Calculated properties

With DFT (PBEsol), we obtain for 3-atom Nb nucleus on an Ag(111) substrate (lowest form found, unreacted with the surface) (remark: the same calculation in r2SCAN+rVV10 missed its lab check; the program warned about an electronic state) a per-atom atomization energy of the supported cluster, to free atoms and the bare surface of 5.35 eV.